{"compound": "the reaction Al(CH3)3* → Al(CH3)2* + CH3* on Al-terminated RuAl(100) precovered with 22.3 Ru per nm²", "system": "1.07 nm² cell", "method": "harmonic transition-state theory on rev-vdW-DF2", "remark": "this method missed its lab check on clean surfaces' barriers; the program warned about an electronic state; the layer is metastable; no saddle was found on the path; may be too fast, as any rise to the separated fragments isn't counted", "log₁₀ of the surface reaction probability per collision from the gas phase at 300 °C": 0.0}
{"compound": "a-HfO2 slab with 6.7 surface OH per nm²", "system": "reaction C3H7Cl2Si* + H2O → C3H8Cl2OSi + H* at a full inhibitor layer of trichloro(propyl)silane (bound by Si(nPr)Cl3 + H* → SiC3H7Cl2* + HCl; 2.5 per nm²), 1.19 nm² cell, gas at 10 Pa", "method": "transition-state theory on optB88-vdW//r²SCAN+rVV10", "remark": "r2SCAN+rVV10 missed its lab check on layers' densities and losses; a higher saddle may lie on the way; a lower path may exist; one patch of a glass that a learned potential made; other bonds change too; with estimated vibrations", "log k (base 10, k in s⁻¹) for the surface reaction from the adsorbed state at 250 °C": -2.9}
{"compound": "Zr5Al3C", "space_group": "P63/mcm", "system": "r2SCAN structure", "method": "HSE", "resistivity–mean free path product for transport along a, constant-λ approximation [×10⁻¹⁶ Ω m²]": 46.3, "resistivity–mean free path product for transport along c, constant-λ approximation [×10⁻¹⁶ Ω m²]": 7.10, "ρλ (constant λ, from direction-averaged σ) [×10⁻¹⁶ Ω m²]": 16.3}
{"compound": "RP-type layered perovskite Sr2TiO4", "system": "(001) film at +3% biaxial strain, space group Aea2, the ideal Ruddlesden-Popper cell's axes a ≤ b", "method": "GGA-PBEsol", "remark": "not checked against measurements; functionals give different space groups; the cell is polar, so this may be a frozen ferroelectric's response", "ionic polarisation using formal charges [μC/cm²]": 16.8}
{"compound": "layered hexagonal (held flat) AlN with Mg on 25% of the cation sites and Ta on 12.5% of the cation sites", "system": "clamped to the wurtzite phase's (0001) plane at +1% biaxial strain, one quasi-random Al30Mg12Ta6N48 cell", "method": "r²SCAN+rVV10", "cell volume per cation [Å³]": 20.19, "axial ratio": 1.359, "mean in-plane stress (tensile positive) [GPa]": -21.1}
{"compound": "H atom loss from gaseous GeHF2 to form GeF2", "method": "ωB97M-V//ωB97X-D3(BJ)", "remark": "not checked against measurements", "bond dissociation energy (BDE) at 0 K [eV]": 0.93}
{"compound": "RuSi", "space_group": "Pm-3m", "system": "Ru on Si's site", "method": "PBEsol + defect scattering theory", "remark": "not checked against measurements", "dilute-limit defect resistivity per at.% [μΩ cm per at.%]": 25.4}
{"compound": "cubic diamond (C)", "system": "substitutional bromine dopant, charge +1, no free-carrier scattering, 1e20 defects/cm³", "method": "PBEsol (partly with r²SCAN force constants) + T-matrix and Boltzmann transport", "remark": "the same calculation in r2SCAN missed its lab check on dopants that give free carriers; from a small supercell, whose images affect the defect strongly; the force constants are rough", "phonon thermal conductivity at room temperature with mean free paths limited to 20 nm by boundary scattering [W/m-K]": 60.7, "phonon thermal conductivity at room temperature with mean free paths limited to 100 nm by boundary scattering [W/m-K]": 148, "phonon thermal conductivity at room temperature with mean free paths limited to 1000 nm by boundary scattering [W/m-K]": 247}